DFT results

We ran r2SCAN+rVV10//rev-vdW-DF2 on the reaction HCOOH* → COOH* + H* on Rh(111) precovered with 1.9 (EtCp) per nm² (1.57 nm² cell) (remark: the same calculation in rev-vdW-DF2 missed its lab check on clean surfaces' barriers; the slab's lower magnetic state isn't used) and found that its reaction barrier measured from the adsorbed reactant is 0.40 eV and its activation energy of the reverse reaction from the separately adsorbed products is 1.24 eV.